{"compound": "CdHg5Te6", "space_group": "Pm", "system": "neutral Cd-on-Hg antisite (site 2 of 5), 24-atom cell", "method": "HSE06", "theoretical maximum gap around the Fermi energy [eV]": 0.234, "theoretical occupied-unoccupied gap [eV]": 0.234}
{"compound": "D024 TiPd₃", "space_group": "P6₃/mmc, no. 194", "system": "molybdenum replacing titanium (site 2 of 2), 1 of 12 replaced", "method": "N12", "DOS near E_F (about ±0.4 eV) [states/eV per atom]": 0.724}
{"compound": "MgSc₂In", "space_group": "Fm-3m, no. 225", "system": "neutral magnesium-on-scandium antisite, 32 atoms per supercell, pure elements as reference", "method": "PBEsol", "formation enthalpy [eV]": 0.5}
{"compound": "LiSbSe₂", "space_group": "I4₁/amd, no. 141", "method": "PBEsol", "Voigt–Reuss–Hill shear modulus [GPa]": 31.18, "Young's modulus (Voigt–Reuss–Hill average) [GPa]": 77.53, "c11 [GPa]": 142.2, "c12 [GPa]": 26.77, "c13 [GPa]": 13.16, "c33 [GPa]": 81.77}